First-principles data

At the vdW-DF2 level, rhombohedral CaHfS$_{3}$ (calcium hafnium sulfide) (No. 148) shows a calculated bandgap energy of 2.3 eV. According to HSE06 hybrid DFT, trigonal MnLaSbO$_{6}$ (No. 149) (biaxial ε$_{∥}$ = -2%, (0001) plane) has a calculated bandgap energy of 4.2 eV. Measurements on unstrained WO3 (P21/c) find a band gap of 2.76 eV. At the HSE06 hybrid DFT level, tetragonal WO$_{3}$ (tungsten oxide) (No. 113) (biaxial ε$_{∥}$ = +1.5%, (110) plane) shows a calculated bandgap energy of 2.4 eV. According to r2SCAN meta-GGA, ilmenite-type ZnSiO$_{3}$ (No. 148) (uniaxial [0001] strain of +3.6%, laterally clamped) has a calculated bandgap energy of 4.2 eV. According to r2SCANh, HgPb4S5 (R-3m) has a calculated bandgap energy of 1.2 eV. According to r2SCAN meta-GGA, orthorhombic Ba$_{2}$Pd$_{3}$O$_{5}$ (barium palladium oxide) (No. 65) (P = 20 GPa) has a calculated bandgap energy of 0.0 eV. At the HSEsol level, rhombohedral Cd$_{2}$SbCl (No. 160) shows a calculated bandgap energy of 0.0 eV. According to HSE06 hybrid DFT, tetragonal intermetallic BaCdPt (No. 129) has a calculated bandgap energy of 0.0 eV. At the DFT-LDA level, tetragonal Zr$_{3}$Pt$_{4}$Sb$_{4}$ (zirconium platinum antimonide) (No. 121) shows a calculated bandgap energy of 0.9 eV. According to GLLB-SC, orthorhombic ordered ZnSn$_{0.5}$Ge$_{0.5}$N$_{2}$ (No. 31) (biaxial ε$_{∥}$ = +2.25%, (010) plane) has a calculated bandgap energy of 1.5 eV. At the HSEsol level, tetragonal Sr₂CaPBi (#123) shows a calculated bandgap energy of 0.2 eV. According to HSE06 hybrid DFT, CdZn5Se4Te2 (P31m) (-0.8% biaxial strain in the (0001) plane) has a calculated bandgap energy of 1.9 eV.